crystal, space group, case, method, remark, result
monoclinic ZrO2, P21/c, "Hf on Zr's site next to interstitial O, charge +1, spin 1/2, about C1 symmetry, nucleus: Hf with 8 O at 2.04 to 2.81 Å, part of the defect, 2.81 Å from the atom with the most spin", r2SCAN on HSE06 geometries, this charge is never the stable one, Voronoi atomic spin population ρ -0.001 electrons
elemental silicon, -, "Te–S defect pair (Te_Si–S_Si), charge +1, spin 1/2, about Cs symmetry, nucleus: Si with 4 Si at 2.35 to 2.36 Å, 3.85 Å from the atom with the most spin, mean of 2 alike", PBEsol on HSE06 geometries, probably depends on the cell's size; sensitive to the k-mesh, Voronoi atomic spin population ρ 0.008 electrons
indium monophosphide, -, "Ga substituting for P, charge +3, spin 1/2, about Cs symmetry, nucleus: P with 4 In at 2.51 to 2.58 Å, 4.52 Å from the atom with the most spin, mean of 2 alike", HSE06, this charge is never the stable one, Voronoi atomic spin population ρ 0.044 electrons; s-projected spin magnetization within the atom's PAW sphere 0.002 electrons; PAW-sphere p spin population of the atom 0.023 electrons; d-orbital spin population in the atom's PAW sphere 0.001 electrons
ferroelectric orthorhombic hafnium(IV) oxide, -, "O–Zr defect pair (O_i–Zr_Hf), charge -1, spin 1/2, about C1 symmetry, nucleus: Hf with 7 O at 2.05 to 2.22 Å, 2.07 Å from the atom with the most spin", DD-PBE0 on HSE06 geometries, this charge is never the stable one; the electron may be partly the host's own, Voronoi atomic spin population ρ -0.009 electrons
tetragonal rutile tin(IV) oxide, -, "Ga–Ga defect pair (Ga_Sn–Ga_Sn), charge -1, spin 1/2, about Cs symmetry, nucleus: Sn with 6 O at 2.04 to 2.18 Å, 2.18 Å from the atom with the most spin", HSE06, -, Voronoi atomic spin population ρ -0.006 electrons; s-projected spin magnetization within the atom's PAW sphere -0.004 electrons; PAW-sphere p spin population of the atom -0.007 electrons; d-orbital spin population in the atom's PAW sphere -0.002 electrons; atomic f spin population ρf (PAW sphere) 0.001 electrons
4H-carborundum, -, "Be–B defect pair (Be_Si–B_C), 4H polytype, charge 0, spin 1/2, on the hexagonal site of Si and the quasi-cubic site of C, about Cs symmetry, nucleus: Si with 4 C at 1.86 to 1.90 Å, 3.68 Å from the atom with the most spin, mean of 2 alike", HSE06, this charge is never the stable one; probably depends on the cell's size, Voronoi atomic spin population ρ 0.001 electrons; s-projected spin magnetization within the atom's PAW sphere -0.001 electrons; d-orbital spin population in the atom's PAW sphere 0.003 electrons
zinc-blende GaP, F-43m, "Te on P's site next to a vacancy of Ga, charge -1, spin 1/2, about Cs symmetry, nucleus: Ga with 4 P at 2.33 to 2.39 Å, 5.88 Å from the atom with the most spin, mean of 2 alike", DD-PBE0 on HSE06 geometries, -, Voronoi atomic spin population ρ 0.010 electrons
HfSiO4, I41/amd, "Ni on Hf's site, charge 0, spin 1, about C1 symmetry, nucleus: Hf with 8 O at 2.08 to 2.29 Å, 3.28 Å from the atom with the most spin", DD-PBE0 on HSE06 geometries, -, Voronoi atomic spin population ρ 0.000 electrons
zinc-blende GeSi, -, "interstitial Mn atom, an ordered alloy, charge +2, spin 5/2, about Td symmetry, nucleus: Si with 4 Ge at 2.40 Å, 4.63 Å from the atom with the most spin, mean of 12 alike", r2SCAN on HSE06 geometries, -, Voronoi atomic spin population ρ 0.007 electrons
hafnium zirconate, "Pc, #7", "W–Sc defect pair (W_Hf–Sc_Hf), polar orthorhombic phase, Hf and Zr in alternate (001) planes, charge 0, spin 1/2, about C1 symmetry, nucleus: W with 7 O at 1.94 to 2.23 Å, part of the defect and with the most spin", HSE06, -, Voronoi atomic spin population ρ 0.754 electrons; s-projected spin magnetization within the atom's PAW sphere 0.041 electrons; PAW-sphere p spin population of the atom 0.003 electrons; d-orbital spin population in the atom's PAW sphere 0.738 electrons
wurtzite GaN, P63mc, "Fe on Ga's site next to Zn on Ga's site, charge 0, spin 2, about C1 symmetry, nucleus: Fe with 4 N at 1.87 to 1.95 Å, part of the defect and with the most spin", HSE06, -, Voronoi atomic spin population ρ 3.837 electrons; s-projected spin magnetization within the atom's PAW sphere 0.019 electrons; PAW-sphere p spin population of the atom 0.072 electrons; d-orbital spin population in the atom's PAW sphere 3.661 electrons
gallium monoarsenide, -, "Si–Ga defect pair (Si_As–Ga_As), charge 0, spin 1/2, about C1 symmetry, nucleus: Ga with 3 As at 2.43 to 2.47 Å and 1 Ga at 2.52 Å, 2.52 Å from the atom with the most spin", r2SCAN on HSE06 geometries, sensitive to the k-mesh, Voronoi atomic spin population ρ 0.139 electrons